{"formula": "WC-type TaN", "case": "diffusion of tantalum-site palladium via tantalum vacancies, path: the lowest for long-range travel within one plane", "xc": "r2SCAN", "remark": "a rival form or path lies close; not checked against measurements", "migration volume (positive if pressure raises the barrier) [Å³]": 3.1, "slope of the migration barrier with tensile biaxial strain in the (001) plane [meV/%]": -151, "slope of the migration barrier with tensile strain under uniaxial stress along [100] (minimum over orientations) [meV/%]": -92, "slope of the migration barrier with tensile strain under uniaxial stress along [100] (maximum over orientations) [meV/%]": 24}